First-principles data

* Zn<sub>2</sub>(CO<sub>3</sub>)S in Pmma: r2SCAN+rVV10 volume 15 Å³/atom
* CuIrO<sub>4</sub> in P2<sub>1</sub>/c: r2SCAN computed band gap 0.0 eV
* FeSi-type CrSi: r2SCAN density 5.39 g/cm³, cohesive energy 4.25 eV/atom, states at Fermi level 0.392 per eV per atom; vs experiment: density 5.38 g/cm³ (B20)
* Ca<sub>2</sub>OClF in I-4m2: TASK computed excess of the least direct gap over the band gap in TASK 0.25 eV
* Lu<sub>2</sub>ZrO<sub>5</sub> in C2/c: r2SCAN volume 14 Å³/atom
* Ba<sub>2</sub>MnF<sub>7</sub> in Cc: r2SCAN+U density 4.95 g/cm³, energy above competing phases -3 meV/atom
* CoFe<sub>3</sub>V<sub>2</sub>O<sub>10</sub> in P1: r2SCAN+U net moment 0.0 μB/atom
* Co<sub>7</sub>Si in Fmm2: r2SCAN largest atomic moment 1.81 μB, magnetisation 1.55 T, size of the spin polarisation at Fermi level 66 %, lead of parallel spins over the best other order 91 meV per magnetic atom
* Lu<sub>6</sub>CdSnO<sub>12</sub> in R3: r2SCAN bulk modulus 166 GPa
* rhombohedral Al<sub>4</sub>C<sub>3</sub>: r2SCAN computed band gap 1.7 eV; vs experiment: band gap 3.0 eV (approximate value)
* Co3MnSe4 in P-42m: r2SCAN+rVV10 density 5.68 g/cm³, energy above competing phases 111 meV/atom, cohesive energy 4.00 eV/atom, states at Fermi level 0.34 per eV per atom
* Mn2Pt in Immm: r2SCAN bulk modulus 138 GPa